ordered Zn0.5Hg0.5Se (Cm), +1% uniaxial strain along [001] | GGA-PBEsol | cell volume per atom: 25.5 Å^3/atom
AlGeO3 (P-31m), at 5 GPa | GGA-PBEsol | cell volume per atom: 11.3 Å^3/atom